We ran r²SCAN+rVV10 shifted to the HSE06 gap on BiIn2Te4 (I4/m) and found that its long-wavelength refractive index is 3.32, its optical dielectric constant is 11.1, its refractive index at 589 nm is 3.98, its long-wavelength birefringence is 0.349, its refractive-index anisotropy at 589 nm is 0.579 and its E_onset (direct absorption, α = 1/μm) is 1.38 eV.